Calculated properties

We ran r2SCAN on a dilute Rh solute in β-Ta in P42/mnm and found that its heat of solution of Rh on Ta's site is -1.42 eV, its heat of solution of Rh on Ta's site at saturation is 0.01 eV and its change of volume by one atom of Rh on Ta's site is -5.9 Å³.